{"formula": "low-density a-InGaZnO4 (ρ = 4.75 g/cm³)", "case": "O atom (bonded to 2 In and 1 Ga; to 2 In and 2 Ga without the defect; 2.81 Å from the defect) at an O vacancy (charge +2; the missing O was bonded to 1 In, 1 Ga and 1 Zn; nearest metals In at 2.4 Å, Zn at 2.5 Å, Ga at 3.0 Å, Ga at 3.4 Å and Zn at 3.8 Å)", "xc": "r2SCAN", "remark": "such values missed their lab check; a learned potential made the glass; includes a lasting rearrangement of the glass", "¹⁷O quadrupolar coupling constant C_Q [MHz]": 4.38, "EFG asymmetry parameter η": 0.06}